Simulation summary

Hg1 Mg2 O4 Zn1 [P4mm, No. 99]; SevenNet-l3i5 (machine-learned potential); G_VRH: 33.25 GPa; Young's modulus E in the Hill approximation: 90.72 GPa; elastic constant C11: 234.7 GPa; elastic constant C12: 57.44 GPa; elastic constant C13: 81.97 GPa; elastic constant C33: 124.3 GPa
Dy2 Ho1 Ni1 [Pnma, No. 62]; PBE; unit-cell edge length a: 6.821 Å; b: 9.545 Å; lattice parameter c: 6.285 Å